Calculated properties

[DFT (PBEsol)] ZrZnF6 in R-3: formation energy from the elements = -3.20 eV per atom
[DFT (r2SCAN)] Ir4SbAs3Se4 in R3: formation energy from the elements = -0.57 eV per atom
[DFT-LDA] Al3AgTi2 in R-3m (remark: doubtful: it includes the strain energy of another functional's geometry): formation energy from the elements = -0.29 eV per atom
[DFT-LDA] Li2RbSb in R-3m: formation energy from the elements = -0.63 eV per atom
[r2SCAN+rVV10] Zr4NiGe in I422: formation energy from the elements = -0.53 eV per atom
[DFT (r2SCAN)] Rh2Nb in Cmcm: formation energy from the elements = -0.46 eV per atom
[optB88-vdW] AlIn3Sb4 in R3m: formation energy from the elements = -0.14 eV per atom
[r2SCAN+rVV10] Al5PtWTi in Pmm2: formation energy from the elements = -0.44 eV per atom